DFT results

We ran PET-MAD-S 1.6 (machine-learned potential) on Zn₃Hg₂MgS₆ (P3m1) (P = 1 GPa) and found that its lowest ω_opt(Γ) (< 0 if imaginary) is 20.04 cm⁻¹. We ran DFT (PBEsol) on RuCaO₄ (I4₁/a) (ε_biax = -1% in the (001) plane) (remark: without LO-TO splitting) and found that its ω_max(Γ) is 824 cm⁻¹. When TiReSeTe3 (P3m1) is calculated with r2SCAN+rVV10, the crystal density is 7.596 g/cm³, the average nearest-neighbour interatomic distance is 2.675 angstrom, the cell parameter a is 3.616 angstrom, the cell parameter along the c axis is 13.44 angstrom and the avg. NN distance at the Re site (6 neighbors) is 2.623 angstrom. We ran r2SCAN meta-GGA on ordered Sn₀.₂₅Si₀.₇₅ (Fmm2) and found that its volume per atom is 24.7 Å^3/atom. When Co₂SrGe₂ (I4/mmm) is calculated with r2SCAN meta-GGA, the volume per atom is 17.5 Å^3/atom. When B20 CoSi (P2₁3) (-1.2% uniaxial deformation along [110]) is calculated with r2SCAN meta-GGA, the lowest ω_opt(Γ) (< 0 if imaginary) is 207.7 cm⁻¹. We ran MS2 on ordered PbGe₀.₅Si₃.₅ (Imm2) (remark: doubtful: the gap is so narrow that the bands may be crossed or inverted) and found that its computed minimum direct energy gap is 0.096 eV. We ran MS-PBEl on SnMn₃ (Pm3̄m) (remark: not the ground state) and found that its computed band-gap energy is 0.00 eV. In the lab, SnMn3 (P63/mmc) shows a band gap of 0 eV (a metal, no gap). We ran HSE12s on pyrite-type GeN₂ (Pa3̄) and found that its computed minimum direct energy gap is 4.609 eV. When Rb₂SCl₄IBr (I4mm) is calculated with DFT (PBEsol), the formation enthalpy is -1.03 eV per atom. When Au₃Ti (Pm3̄m) is calculated with r2SCAN meta-GGA, the lowest ω_opt(Γ) (< 0 if imaginary) is 66.07 cm⁻¹. We ran r2SCAN meta-GGA on Cu₆Ag₂PtIr (Pm) and found that its volume per atom is 13.5 Å^3/atom. When Pt₄In₅Hf (C2/m) is calculated with MACE-MPA-0 (machine-learned potential), the volume per atom is 20.7 Å^3/atom. When As₃AlN₃P (P3m1) is calculated with r2SCAN meta-GGA, the crystal density is 3.806 g/cm³, the average nearest-neighbour interatomic distance is 2.064 angstrom, the cell parameter a is 3.322 angstrom, the cell parameter along the c axis is 14.83 angstrom and the average first-shell bond length around the As site is 2.225 angstrom. When YLaIn₄ (F4̄3m) is calculated with DFT (PBEsol), the lowest ω_opt(Γ) (< 0 if imaginary) is 36.78 cm⁻¹, the EPC constant λ is 0.441 and the average distance an electron travels between collisions at 300 K is 5.681 nm. We ran DFT (PBEsol) on MgLiTeI (P3m1) and found that its bulk modulus B0 is 25 GPa.